DFT results

When F at the [1-100](11-24) STGB in hcp Ru (tilt axis [1-100], boundary plane (11-24)) (Ru substitutional site, 1.0 Å off the boundary plane, 1 solute/0.65 nm²) is calculated with r2SCAN meta-GGA (remark: this method missed its lab check), the segregation energy ΔE_seg from a bulk Ru substitutional site (negative if bound) is -1.14 eV.